At the r²SCAN level, YAuAl [Pnma] shows a shear modulus of elasticity of 50.8 GPa, an E of 131 GPa, a transverse contraction ratio of 0.29, a mass density of 8.35 g cm⁻³, a hydrostatic bulk modulus of 101 GPa and an elastic anisotropy (universal index) of 0.21.

According to r²SCAN, Hf₄C₂BiS [P6̄m2] has a shear modulus of elasticity of 85.7 GPa, an E of 217 GPa, a transverse contraction ratio of 0.26, a mass density of 12.3 g cm⁻³, a hydrostatic bulk modulus of 153 GPa and an elastic anisotropy (universal index) of 0.09.

According to r²SCAN, Pr₃Ag₄Sn₄ [Immm] has a shear modulus of elasticity of 43.4 GPa, an E of 109 GPa, a transverse contraction ratio of 0.26, a mass density of 8.14 g cm⁻³, a hydrostatic bulk modulus of 76.1 GPa and an elastic anisotropy (universal index) of 0.17.

According to r²SCAN, MoRh₆Ir₂ [C2/m] has a shear modulus of elasticity of 175 GPa, an E of 440 GPa, a transverse contraction ratio of 0.26, a mass density of 14.5 g cm⁻³, a hydrostatic bulk modulus of 304 GPa and an elastic anisotropy (universal index) of 0.32.

At the r²SCAN level, MgZrAu₂Zn₂ [P3̄m1] shows a shear modulus of elasticity of 40.6 GPa, an E of 107 GPa, a transverse contraction ratio of 0.32, a mass density of 10.1 g cm⁻³, a hydrostatic bulk modulus of 95.9 GPa and an elastic anisotropy (universal index) of 0.64.

According to r²SCAN, LaTiPt2Zn [I-4m2] has a shear modulus of elasticity of 21.9 GPa, an E of 62.1 GPa, a transverse contraction ratio of 0.42, a mass density of 10.8 g cm⁻³, a hydrostatic bulk modulus of 123 GPa and an elastic anisotropy (universal index) of 0.54.

At the r²SCAN level, Lu₂TiO₅ [C2/c] shows a shear modulus of elasticity of 65.7 GPa, an E of 174 GPa, a transverse contraction ratio of 0.32, a mass density of 7.91 g cm⁻³, a hydrostatic bulk modulus of 159 GPa and an elastic anisotropy (universal index) of 0.67.

According to r²SCAN, MgZrPt₂Sb₂ [I4̄2d] has a shear modulus of elasticity of 56.9 GPa, an E of 148 GPa, a transverse contraction ratio of 0.30, a mass density of 9.71 g cm⁻³, a hydrostatic bulk modulus of 122 GPa and an elastic anisotropy (universal index) of 0.12.